Computed values

At the LAK on r2SCAN geometries level, F-43m SiGe containing 3.7×10²⁰ cm⁻³ of In_Si defects (1.56% of Si sites) (periodically doped ordered alloy, neutral impurities, r2SCAN cell parameters from before doping, excluding SOC) (remark: not checked against measurements) shows a Fermi level below the valence band edge (undoped host with as many holes in jellium) of 0.187 eV. At the LAK on r2SCAN+rVV10 geometries level, 2H-MoS2 (P63/mmc) with Ta on 4.17% of the Mo sites (7.7×10²⁰ cm⁻³) (bulk layered crystal, periodic array of neutral dopants, at the undoped r2SCAN+rVV10 lattice, no spin-orbit coupling) (remark: not checked against measurements) shows a Fermi level below the valence band edge of 0.354 eV and a Fermi level below the conduction band edge of 1.389 eV. According to TASK on r2SCAN+rVV10 geometries, 2H-WSe2 (space group P63/mmc) doped with 2.0×10²¹ cm⁻³ tantalum occupying 12.5% of the tungsten sites (non-SOC calculation, bulk layered phase, ordered array of charge-neutral dopants, undoped lattice constants from r2SCAN+rVV10) (remark: not checked against measurements; the sampled k-points may miss some valleys) has a Fermi level below the valence band edge (undoped host with as many holes in jellium) of 0.468 eV. According to LAK on r2SCAN geometries, F-43m InAs containing 6.6×10²⁰ cm⁻³ of Be_In defects (3.7% of In sites) (ordered neutral dopants, r2SCAN+rVV10 lattice parameters of the pristine host, spin-orbit coupling neglected) (remark: not checked against measurements) has a Fermi level below the valence band edge of 0.186 eV and a Fermi level below the conduction band edge of 0.797 eV.